optB88-vdW gives Li<sub>2</sub>RhO<sub>2</sub>F (P-3m1) (remark: doubtful) a hole mass (harmonic mean over directions) of 5.518 m_e. LDA gives HgMg<sub>2</sub>S<sub>2</sub>Se (R3m) a hole mass (harmonic mean over directions) of 0.219 m_e. PBEsol predicts that Cs<sub>2</sub>PdH<sub>2</sub> (I4/mmm) has a hole mass (harmonic mean over directions) of 0.988 m_e, an elastic constant C11 of 25.95 GPa, an elastic constant C12 of 13.18 GPa, an elastic constant C13 of 4.74 GPa and an elastic constant C33 of 31.65 GPa. PBEsol predicts that BaRaCaWO<sub>6</sub> (F-43m) (remark: doubtful) has a hole mass (harmonic mean over directions) of 2.047 m_e. rSCAN gives LiTaN<sub>2</sub> (R-3m) a hole mass (harmonic mean over directions) of 0.793 m_e. PBEsol gives ordered AlP<sub>0.6</sub>As<sub>0.4</sub> (R3m) a hole mass (harmonic mean over directions) of 0.305 m_e, a shear modulus (Hill average) of 43.18 GPa, a Young's modulus (Hill average) of 109.9 GPa, an elastic constant C11 of 146.8 GPa and an elastic constant C12 of 52.28 GPa. PBEsol predicts that KAgGeCl<sub>6</sub> (F-43m) (remark: doubtful) has a hole mass (harmonic mean over directions) of 1.332 m_e. r2SCAN+D3(BJ)-ATM gives SrCaZn2Cl8 (I-4) a hole mass (harmonic mean over directions) of 1.632 m_e and an energy of mixing from SrZnCl4 and CaZnCl4 in the I41/a structure of 3.013 meV/atom.